Compound, Symmetry, System, Method, Result, measured
orthorhombic Sr3As4, Fdd2, -, ensemble Monte Carlo (on r²SCAN's valleys corrected by HSE06), fall of the electrons' velocity between the field of its maximum and twice that field 14 %; maximum drift velocity of electrons 0.48 10⁷ cm/s; field at which electrons reach 90% of their maximum velocity 58 kV/cm; electron mobility along the field by Monte Carlo 100 cm²/(V s); mean energy of electrons at 20 kV/cm 0.047 eV; mean velocity of electrons over their first 50 nm at 20 kV/cm 0.18 10⁷ cm/s, -
β-ZrSi(101) surface, -, -, r²SCAN, surface energy 1.63 J/m2, -
tetragonal RbInTe2, I4/mcm, -, G₀W₀@r²SCAN (with r²SCAN's spin-orbit coupling added), calculated excess of the least direct gap over the band gap by G0W0 with spin-orbit coupling 0.53 eV, -
orthorhombic HfTiSb, Pnma, -, r²SCAN, chroma C* 3; lightness L* 74; redness a* 2; yellowness b* 2; least plasma energy over polarisations 1.39 eV; ratio of the second-greatest to the greatest of the three principal plasma energies 0.88, -
tetragonal MgInGaTe4, I-4, -, HSE06, calculated least direct gap 1.45 eV, -
monoclinic Sc8C2N3, C2/m, -, r²SCAN with the coupling to phonons, Sommerfeld coefficient γ in r2SCAN 11.24 mJ/(mol K²), -
rhombohedral Mn3TeO6, R-3, "gap: HSE06, wavelength: 232, period: 94, width: 28, height: 140", "Meep, on r²SCAN with the gap of HSE06", wire-grid extinction ratio at 232 nm 7.2 dB; wire-grid transmittance at 232 nm 76 %, -
triclinic MgMoO4·H2O, P-1, -, HSE06, calculated least direct gap 5.81 eV, -
monoclinic ordered Sr0.5Ca0.5O2, C2, -, DD-r²SCANH with spin-orbit coupling, excess of the least direct gap over the band gap by DD-r2SCANH 0.54 eV, -
rhombohedral NaSr3IrO6(10-11) surface, R-3c, -, r²SCAN, surface energy 1.19 J/m2, -
monoclinic MgIrO4, P2/c, -, r²SCAN, formation energy -1.46 eV/atom, -
Pd4Cu3, C2/m, (40-1) surface, r²SCAN, surface energy 1.65 J/m2, -
Zr12AgAl3, P4/mmm, -, r²SCAN, formation energy -0.22 eV/atom, -
hexagonal RbTe, P6_3/mmc, -, r²SCAN, calculated band gap 0.00 eV, -
cubic HfOS(110) surface, P2_13, -, r²SCAN+rVV10, surface energy 1.24 J/m2, -
chalcopyrite CuGaTe2, -, -, "HSE06+D3, of the electrons alone, at long wavelengths", birefringence 0.010; refractive index 3.069, refractive index = 2.83 (at 2480 nm)
tetragonal ordered MgTe0.75Se0.25, P-4m2, -, "strained cells' levels (r²SCAN, without spin-orbit coupling)", holes' deformation potential 3.1 eV, -
tetragonal ordered Mg0.25Hg0.25Zn0.5S, I-42m, -, r²SCAN+rVV10, density 4.67 g/cm³; energy above competing phases 40 meV/atom; cohesive energy 3.20 eV/atom, -
MgCd2Te3, Imm2, -, r²SCAN+rVV10, shear modulus 13 GPa; Young's modulus 36 GPa, -
double perovskite La2MgPtO6, -, "temperature: 900, carriers: electrons, doping: 19", r²SCAN's bands with HSE06's correction to the gap (with spin-orbit coupling), calculated band gap with spin-orbit coupling 3.87 eV, -
hexagonal Ta2V2AuC3, P6_3/mmc, -, r²SCAN, shear modulus 100 GPa; Young's modulus 261 GPa, -
monoclinic Li2ErCuBr6, C2, -, HSEsol, volume 26.1 Å³/atom, -
tetragonal AgInTe2, I-42d, -, r²SCAN+rVV10, density 5.92 g/cm³; energy above competing phases -23 meV/atom; cohesive energy 3.01 eV/atom, "density = 6.12 g/cm³ (chalcopyrite, X-ray), cohesive energy = 2.68 eV per atom (heat of atomization)"
rhombohedral Sn2O3, R-3, -, "r²SCAN with independent particles and HSE06's gap, at 589 nm", "birefringence at 589 nm, if that lies below the direct gap 0.051; refractive index at 589 nm, if that lies below the direct gap 2.02", -